First-principles data

1. monoclinic Ba3BiSb [P21/c, #14]: r²SCAN+rVV10 Sb 5s electron count per atom (filled states) 1.8, occupied Sb 5s band center relative to the valence band maximum -7.78 eV, Sb 5p electron count per atom (filled states) 5.0, occupied Sb 5p band center relative to the valence band maximum -0.99 eV
2. tetragonal BaGdCo2O5 [P4/mmm, #123]: r²SCAN+U Ba 5p electron count per atom (filled states) 5.9, centroid of the occupied Ba 5p PDOS (EF = 0) -11.33 eV, Gd 5d electron count per atom (filled states) 1.2, centroid of the occupied Gd 5d PDOS (EF = 0) -3.60 eV, Gd 4f electron count per atom (filled states) 7.1, centroid of the occupied Gd 4f PDOS (EF = 0) -3.10 eV
3. monoclinic K3Fe(CN)6 [P21/c]: r2SCAN meta-GGA K 3p electron count per atom (filled states) 6.0, occupied K 3p band center relative to the valence band maximum -11.84 eV, Fe 3d electron count per atom (filled states) 6.6, occupied Fe 3d band center relative to the valence band maximum -2.18 eV, C 2p electron count per atom (filled states) 2.5, occupied C 2p band center relative to the valence band maximum -3.41 eV
4. monoclinic InGaHfF6 [C2, #5]: r2SCAN meta-GGA Ga 4p electron count per atom (filled states) 0.5, occupied Ga 4p band center relative to the valence band maximum -3.63 eV, Hf 5d electron count per atom (filled states) 1.5, occupied Hf 5d band center relative to the valence band maximum -5.11 eV, F 2p electron count per atom (filled states) 5.6, occupied F 2p band center relative to the valence band maximum -4.15 eV